At the DFT-r2SCAN level, Y3CBi (Pm-3m) shows a N_4d(EF) of Y in states/(eV·Y atom) of 0.82, a N_2p(EF) of C in states/(eV·C atom) of 0.12, a N_6s(EF) of Bi in states/(eV·Bi atom) of 0.046 and a N_6p(EF) of Bi in states/(eV·Bi atom) of 0.080.
At the r²SCAN+U+rVV10 level, Br8V3 (#166) shows a N_3d(EF) of V in states/(eV·V atom) of 1.61 and a N_4p(EF) of Br in states/(eV·Br atom) of 0.18.
According to DFT-r2SCAN, BaInSr2 (#71) has a N_5d(EF) of Ba in states/(eV·Ba atom) of 0.68, a N_4d(EF) of Sr in states/(eV·Sr atom) of 0.91, a N_5s(EF) of In in states/(eV·In atom) of 0.031 and a N_5p(EF) of In in states/(eV·In atom) of 0.96.
At the r²SCAN+U level, FMn3O5 (#2) shows a N_3d(EF) of Mn in states/(eV·Mn atom) of 0.22, a N_2p(EF) of O in states/(eV·O atom) of 0.061 and a N_2p(EF) of F in states/(eV·F atom) of 0.021.
At the DFT-r2SCAN level, RhSnY (#62) shows a N_4d(EF) of Y in states/(eV·Y atom) of 0.50, a N_4d(EF) of Rh in states/(eV·Rh atom) of 0.41, a N_5s(EF) of Sn in states/(eV·Sn atom) of 0.033 and a N_5p(EF) of Sn in states/(eV·Sn atom) of 0.46.
At the DFT-r2SCAN level, L12 MnPt3 (Pm-3m) shows a N_3d(EF) of Mn in states/(eV·Mn atom) of 0.20 and a N_5d(EF) of Pt in states/(eV·Pt atom) of 0.78.
According to DFT-r2SCAN, La3Pd2Sn4 (#12) has a N_5d(EF) of La in states/(eV·La atom) of 0.73, a N_4f(EF) of La in states/(eV·La atom) of 0.063, a N_4d(EF) of Pd in states/(eV·Pd atom) of 0.25, a N_5s(EF) of Sn in states/(eV·Sn atom) of 0.019 and a N_5p(EF) of Sn in states/(eV·Sn atom) of 0.31.
According to DFT-r2SCAN, MgPd2Cu2 (C2/m) has a N_4d(EF) of Pd in states/(eV·Pd atom) of 0.25 and a N_3d(EF) of Cu in states/(eV·Cu atom) of 0.11.
At the DFT-r2SCAN level, CoNiSi2Zr (#119) shows a N_4d(EF) of Zr in states/(eV·Zr atom) of 0.59, a N_3d(EF) of Co in states/(eV·Co atom) of 0.54, a N_3d(EF) of Ni in states/(eV·Ni atom) of 0.27 and a N_3p(EF) of Si in states/(eV·Si atom) of 0.12.
At the DFT-r2SCAN level, Sr2Ag4Zn3Al (P-4m2) shows a N_4d(EF) of Sr in states/(eV·Sr atom) of 0.62, a N_4d(EF) of Ag in states/(eV·Ag atom) of 0.042, a N_3d(EF) of Zn in states/(eV·Zn atom) of 0.005 and a N_3p(EF) of Al in states/(eV·Al atom) of 0.82.
According to DFT-r2SCAN, AlAuTi (#194) has a N_3d(EF) of Ti in states/(eV·Ti atom) of 1.25, a N_5d(EF) of Au in states/(eV·Au atom) of 0.11 and a N_3p(EF) of Al in states/(eV·Al atom) of 0.19.
At the DFT-r2SCAN level, Ti6NSe2 (C2/m) shows a N_3d(EF) of Ti in states/(eV·Ti atom) of 0.73, a N_2p(EF) of N in states/(eV·N atom) of 0.026 and a N_4p(EF) of Se in states/(eV·Se atom) of 0.035.